Calculated properties

According to HSE06, B on Li's site in ferroelectric LiNbO3 (R3c) has an emission FWHM at 300 K for hole capture in charge state +1 of 0.69 eV.
At the B3LYP-D4/C-PCM level, the first intermediate in the aqueous cleavage of the Si-N bond of Si(NH2)2F-NHSiH3 (a cluster model of silicon nitride) by HF with H3O⁺ (3 further explicit waters, etchant at 1 mol/L, its parts already together, associative path; at this point: adduct) shows a silicon–nitrogen separation along the bond to the leaving group of 1.703 Å.
According to PBEsol ΔSCF on r2SCAN geometries, Sn on a lattice site in Si-I (charge 0, atom: Si with 3 Si at 2.34 Å and 1 Sn at 2.53 Å, 2.5 Å from the defect) (remark: such values missed their lab check; one k-point can split like atoms by about 0.3 eV; the frozen core may make Si's shifts 10 to 20% too large) has a Si 2p BE shift vs. pristine crystal of -0.13 eV.
According to HSE06, hydrogen interstitial in a-In2O3 (mean over samples) (remark: a learned potential made the glass; not checked against measurements; the RPA puts such levels lower in energy) has a depth of the (+1/-1) level below the conduction band edge with each charge state at its most stable site and only the hydride counted at -1 of -1.38 eV.
According to HSE06 + Boltzmann transport with a constant mean free path, Li4Ba3Sn8 (C2/m) (r2SCAN structure, axes b < c < a) (remark: the same calculation in r2SCAN missed its lab check; so anisotropic that a polycrystal's value can lie far from the mean) has a Hall carrier concentration nH at 295 K (from the magnitude of the mean RH) of 0.126 ×10²² cm⁻³ and a μ_Hall/ℓ (T = 295 K, MFP ℓ in nm) of 4.84 cm²/(V s).
At the r²SCAN level, a Ga atom (neighbours O at 1.83, 1.85, 1.85 and 1.86 Å; nearest metal Ga at 3.12 Å; 4.41 Å from the defect) at an O vacancy (charge +1; the missing O was bonded to 1 In and 2 Ga; nearest metals Ga at 1.7 Å, Ga at 2.2 Å, In at 2.5 Å, Ga at 3.1 Å and Ga at 3.4 Å) in a-In–Ga–Zn–O with cation ratio In:Ga:Zn = 1:4:1 (remark: not checked against measurements; a learned potential made the glass; this method's Ga and In couplings were 30 to 70% too small in two measured radicals; the isotropic part lacks core polarization; this form is never the stable one in HSE06) shows an isotropic hyperfine parameter for ⁶⁹Ga of 57.0 MHz, a smallest-magnitude principal value of the ⁶⁹Ga hyperfine tensor of 53.7 MHz, a principal value of A(⁶⁹Ga) with the second-largest magnitude of 54.1 MHz and a gallium-69 principal hyperfine parameter A of largest magnitude of 63.0 MHz.
According to scalar-relativistic Hartree-Fock, an isolated pair of neutral Mg and Rh atoms (lowest electronic state found, relative to the separate atoms) (remark: not checked against measurements) has an interaction energy ΔE_int at 0.2 Å of 9909.3 eV, an interaction energy ΔE_int at 0.25 Å of 6078.8 eV, an interaction energy ΔE_int at 0.3 Å of 3975.3 eV, an interaction energy ΔE_int at 0.35 Å of 2752.8 eV, an interaction energy ΔE_int at 0.4 Å of 1984.2 eV and an interaction energy ΔE_int at 0.45 Å of 1435.6 eV.
According to r2SCAN + T-matrix and Boltzmann transport, Ga replacing B in BN (F-43m) (neutral, 1e20 defects/cm³) (remark: this method missed its lab check) has an avg. phonon-defect relaxation rate 1/τ_def (f = 3 THz) of 0.75 ns⁻¹, an avg. phonon-defect relaxation rate 1/τ_def (f = 4 THz) of 3.4 ns⁻¹, an avg. phonon-defect relaxation rate 1/τ_def (f = 6 THz) of 81 ns⁻¹, an avg. phonon-defect relaxation rate 1/τ_def (f = 8 THz) of 510 ns⁻¹, an avg. phonon-defect relaxation rate 1/τ_def (f = 12 THz) of 77 ns⁻¹ and an avg. phonon-defect relaxation rate 1/τ_def (f = 16 THz) of 89 ns⁻¹.
At the PBEsol on HSE06 geometries level, Mn on Ga's site in wurtzite GaN (P63mc) (charge +2, spin 1, about C3v symmetry, nucleus: N with 1 Mn at 1.81 Å and 3 Ga at 2.04 Å, 1.81 Å from the atom with the most spin, mean of 4 alike) shows an isotropic hyperfine parameter A_iso of ¹⁴N of -1.36 MHz, a nitrogen-14 anisotropic hyperfine parameter (A∥ − a)/2 of -1.26 MHz, a quadrupolar coupling constant CQ for nitrogen-14 of 0.66 MHz and a net spin within the atom's Voronoi cell of 0.014 electrons.
According to r2SCAN+rVV10, SiMe3(NMe2) adsorbed on hydroxylated β-Ga2O3(010), with 5.8 terminal OH and 5.8 bridging OH per nm² (coverage 0.73 per nm², intact) has a surface deformation energy of 0.08 eV, a deformation energy of the adsorbate of 0.03 eV, an interaction energy of the strained adsorbate and surface in the distortion/interaction analysis of -1.06 eV and a non-local van der Waals contribution to the adsorption energy of -0.44 eV.
According to CCSD(T)//ωB97X-D3(BJ), gas-phase W(CO)2⁺ production via e⁻ + W(CO)2(N2) → W(CO)2⁺ + N2 + 2e⁻ (remark: not checked against measurements; some of this molecule's thresholds have a large triples correction; a ground state's spin is unsure) has a thermochemical onset at 0 K of 8.67 eV.
At the r2SCAN on r2SCAN+rVV10 geometries level, a Cl atom (bonded to Zr; Cl-Zr 2.34 Å; one of 2 alike) of intact adsorbed ZrCl4 on amorphous SiO2 with 4.1 Si-CH3 per nm² (coverage 0.69 per nm²) (remark: one small patch, and a learned potential made the glass; at best metastable, as a reacted form is lower) shows a ground-state Bader charge of Cl of -0.59 e, a Bader charge on core-ionised Cl, counting the hole's positive charge of 0.10 e, an extra electrons in the adsorbate's Bader volumes with the core hole relative to the ground state (overestimate of charge transfer) of 0.09 and a difference between the highest and lowest initial-state Cl 2p3/2 shifts of like atoms of 0.12 eV.
According to ωB97M(2)//PBE0-D3(BJ), the gas-phase reaction HfCl2(NH2)2 → HfCl2(NH2) + NH2 (remark: not checked against measurements) has a DH_298 (bond dissociation enthalpy) of 445.2 kJ/mol.
According to r2SCAN on HSE06 geometries, a vacant O site paired with a vacant O site in cubic Y2O3 (charge -1, spin 1/2, about C2 symmetry, nucleus: O with 4 Y at 2.22 to 2.32 Å, 4.58 Å from the atom with the most spin, mean of 2 alike) (remark: in a test radical the isotropic part was over 25% off the all-electron value) has a ¹⁷O isotropic hyperfine coupling constant of -4.60 MHz and a uniaxial hyperfine constant b of the oxygen-17 nucleus (A∥ = a + 2b) of -1.01 MHz.
At the transition-state theory on ωB97M-V//r2SCAN+rVV10 level, the reaction Si(nPr)(OMe)3 → Si(nPr)(OMe)2* + OMe* (with further changes of bonds; Si(nPr)(OMe)3 = trimethoxy(propyl)silane) on a-HfO2 (6.7 OH/nm²) (1.19 nm² cell, gas at 10 Pa) (remark: r2SCAN+rVV10 missed its lab check on sticking probabilities; a lower path may exist; one patch of a glass that a learned potential made; other bonds change too; the product can fall back, so it assumes a further step that takes 1 s; with estimated vibrations) shows a log10 of the net rate per site in s⁻¹ at 150 °C, ignoring competing reactions of -0.4, a log10 of the net rate per site in s⁻¹ at 250 °C, ignoring competing reactions of -0.4, a log10 of the net rate per site in s⁻¹ at 350 °C, ignoring competing reactions of -3.3 and a log10 of the net rate per site in s⁻¹ at 450 °C, ignoring competing reactions of -5.5.
According to r2SCAN-D4/SMD//B3LYP-D4, the aqueous oxidation of the Si-Si bond of Si(OH)3-SiH3 (a cluster model of silicon) by H2O2 (6 further explicit waters, etchant at 1 mol/L, multistep oxidation) (remark: this method missed its lab check) has a ΔG of the reactant complex vs. separated reactants (25 °C) of 8.1 kJ/mol, a free energy of the adduct intermediate relative to the isolated reactants at 25 °C of 51.4 kJ/mol, a G_rel of TS2 (Si–O formation, Si–Si and O–O scission, 2 × H transfer, 25 °C, zero at isolated reactants) of 47.5 kJ/mol and a ΔG(separated reactants → product complex) at 25 °C of -534.1 kJ/mol.
At the rev-vdW-DF2 level, the reaction Ti(CH3NCH2)(N(CH3)2)* → Ti(N(CH3)2)* + CH3NCH2* on Al-terminated γ-TiAl(110) (remark: this method missed its lab check) shows a reaction barrier measured from the adsorbed reactant of 1.75 eV.
According to RPBE, the body-centred cubic Mo(110) / O / body-centred cubic Mo(110) stack with O at 14.2 × 10¹⁴ cm⁻² (listed from the bottom up, close-packed rows parallel) (remark: the same calculation in r2SCAN missed its lab check; an idealized interface) has a work of separation at the weakest cut of 0.85 J/m2.
At the PW6B95-D3(BJ)//ωB97X-D3(BJ) level, the gas-phase oxidative addition Ir(MeCp) + HI → IrH(MeCp)I (remark: the same calculation in ωB97M-V missed its lab check on activation energies; strong spin-orbit coupling is left out) shows a transition-state enthalpy relative to the separated reactants at 298 K for the triplet pathway of -103.3 kJ/mol.
At the ωB97M-V//ωB97X-D3(BJ) level, the gas-phase dissociation Mg(tBu)Cl → Mg(tBu) + Cl (remark: not checked against measurements) shows a bond dissociation energy D_0 of 4.84 eV.
At the TASK level, interstitial hydrogen near the interface between amorphous HfO2 and the underlying amorphous InGa3Zn2O8 (3.4 Å into the amorphous HfO2 from interface 2, bonded to 1 O at charge +1, bonded to 2 Hf at charge -1) (remark: one site in one model; a metastable level in HSE06; the same calculation in HSE06 missed its lab check) shows a thermodynamic transition level ε(0/-1) relative to the valence band maximum of amorphous InGa3Zn2O8 of 1.04 eV.
At the HSE06 level, Zr replacing B in c-BAs shows a nearest-neighbour Zr–As distance, charge state +1 of 2.40 Å, an off-center distance of the Zr dopant, charge state +1 of 1.04 Å, a nearest-neighbour Zr–As distance, charge state 0 of 2.41 Å and an off-center distance of the Zr dopant, charge state 0 of 1.28 Å.
At the HSE06 on r2SCAN geometries level, the extrinsic SF on (111) in Ge (Fd-3m) (remark: not checked against measurements) shows a planar fault energy of 64.5 mJ/m².
At the r2SCAN+rVV10 level, the band of the antisymmetric N-H stretch of weakly hydrogen-bonded NH2 bonded to Si (2 modes per cell) at the reacting site before the step N-H* + SiMe2(NMe2)2 → N-SiMe2(NMe2)* + HNMe2 on β-Si3N4(0001) with surface densities of 6.0 nm⁻² for NH2 and 6.0 nm⁻² for NH (1.5 nm² cell) (remark: not checked against measurements) shows an out-of-plane IR intensity per cell of 7.2 km/mol.